hybrid DFT (HSE06) gives FrRbCu2Te2 (C2/m) an atomic volume of 33.4 A^3/atom.
HSEsol predicts that ordered Sc0.5In0.5WN3 (Pm) (under biaxial strain of -3% in the (100) plane) has a calculated lowest direct bandgap of 2.502 eV, an E_strained − E_unstrained of 18.55 meV/atom and an average of the two in-plane principal stresses (tension taken as positive) of -7.126 GPa.
DFT (r2SCAN) gives RbNaS (P4/nmm) (uniaxial strain ∥ [001]: -0.5%) a calculated energy band gap of 2.98 eV.
When Al2S3 (P61) is measured, the band gap is 4.1 eV. PBEsol0 gives Al2S3 (C2/m) a calculated lowest direct bandgap of 3.373 eV.
DFT (PBEsol) gives HfGeO4 (I41/a) (+1.2% biaxial strain in the (001) plane) (remark: without LO-TO splitting) a top zone-centre optical mode of 751 1/cm.
DFT (PBEsol) predicts that ordered Cd0.8Zn0.2Se0.2Te0.8 (I-4m2) ((001) plane strained biaxially by -2.25%, remaining dimensions unchanged) has a wavenumber of the lowest-lying optical phonon at the Brillouin zone centre (negative if imaginary) of 25.03 1/cm.
DFT (r2SCAN) gives Mg3Cd4S5Se2 (R3m) (remark: without LO-TO splitting) a top zone-centre optical mode of 382 1/cm.
hybrid DFT (HSE06) predicts that L21 TiNi2In has an electronic density of states near the Fermi level (within about 0.2 eV) of 0.623 states/eV per atom and a mean Fermi velocity ⟨v_F⟩ of 3.697 10⁵ m/s.
HSE06+D3(BJ) predicts that ZrTiS4 (P-3m1) (-1.5% biaxial strain in the (0001) plane) has a calculated energy band gap of 1.00 eV.
In the lab, Sb2O5 (phase not stated) shows a static permittivity of 20 (anodic passive film on the metal). DFT (r2SCAN) gives Sb2O5 (Fdd2) a low-frequency dielectric constant of 8.8.
DFT (PBEsol) gives Hf2TaMo3 (P4mm) an incompressibility of 187 GPa.
MACE-MPA-0 (machine-learned potential) gives In2Sc3N5 (R3m) a formation energy from the elements of -0.97 eV per atom.
PBEsol+DMFT predicts that Ti2S (P63/mmc) has a largest long-lived d-shell local moment in the paramagnetic state of 0.103 μ_B, an instantaneous d-shell moment (maximum over sites) of 1.616 μ_B and a quasiparticle mass enhancement factor m*/m_b of 1.198.
vdW-DF3-opt1 gives ordered Mg0.5Zn0.5KF3 (Fm-3m) a wavenumber of the lowest-lying optical phonon at the Brillouin zone centre (negative if imaginary) of 61.67 1/cm.
DFT (r2SCAN) gives Sr2Ti2SnO8 (C2/m) an atomic volume of 13.9 A^3/atom.
hybrid DFT (HSE06) gives NaInSeTe (R3m) a calculated lowest direct bandgap of 1.270 eV.
DFT (r2SCAN) predicts that NbZrCGe (P-6m2) has an intrinsic resistivity at 300 K of 56.3 micro-ohm cm.
hybrid DFT (HSE06) predicts that Sc2Ir3Zn (P-3m1) has a calculated energy band gap of 0.00 eV.
r2SCAN+SOC predicts that V4As2CN (P-3m1) (using the V4Au2CN cell parameters) has an electronic density of states near the Fermi level (within about 0.2 eV) of 1.014 states/eV per atom.
DFT (PBEsol) gives AgZn2AlS4 (I-42m) an electron band mass of 0.19 m_e.
HISS gives AgCuBi2S2Te2 (C2) an atomic volume of 29.6 A^3/atom.
hybrid DFT (HSE06) gives ordered Cs0.5Na0.5HI2 (I422) an electron band mass of 0.37 m_e.
AM05 gives Al7N2P4As (R3m) a calculated energy band gap of 0.00 eV.
DFT (PBEsol) gives CsK2TlF4 (Cm) a harmonic mean of the directional hole effective masses of 0.777 m_e, a G_VRH of 8.35 GPa, a Young's modulus (Voigt–Reuss–Hill average) of 22.48 GPa, a highest phonon frequency at q = 0 for the cell used in the calculation of 223.6 1/cm, an energy relative to the composition-weighted average of Cs3TlF4 and K3TlF4 in their R3m forms of 32.69 meV/atom and a VRH Poisson's ratio of 0.347.
GAM gives Pt2Mo-type MoNi2 (Immm) an electronic density of states near the Fermi level (within about 0.2 eV) of 0.748 states/eV per atom and a mean Fermi velocity ⟨v_F⟩ of 3.590 10⁵ m/s.
DFT (r2SCAN) gives Zr2AgCd (P4/mmm) (using the Zr2AgZn cell parameters) (remark: doubtful) an electronic density of states near the Fermi level (within about 0.2 eV) of 1.063 states/eV per atom.
HSE12s gives InBSb2 (P-4m2) (uniaxial strain ∥ [100]: -2%) an atomic volume of 25.2 A^3/atom.
DFT (r2SCAN) predicts that Sr2OIBr (Ima2) ((100) plane strained biaxially by +1.5%, remaining dimensions unchanged) has a calculated lowest direct bandgap of 3.994 eV.
DFT (r2SCAN) gives In4Ga3P3As4 (R3m) (+1.5% uniaxial strain along [0001]) an a of 4.110 Å, a lattice constant c of 72.02 Å, a theoretical density of 5.018 g/cc, a ⟨d_NN⟩ of 2.492 Å, a d_min(As–first shell) of 2.463 Å and a longest As–neighbour distance in the first coordination sphere of 2.668 Å.
As measured, ZnSe (F-43m) has a cohesive energy of 2.58 eV per atom (bulk 3D crystal). AFQMC gives zinc-blende ZnSe (F-43m) a cohesive energy of 2.868 eV per atom.
DFT (r2SCAN) predicts that SrLaRu2Sn2 (P4mm) has a formation energy from the elements of -0.50 eV per atom.
DFT (PBEsol) predicts that V2Mn (I4/mmm) (under biaxial strain of -0.5% in the (110) plane) (remark: without LO-TO splitting) has a top zone-centre optical mode of 365 1/cm.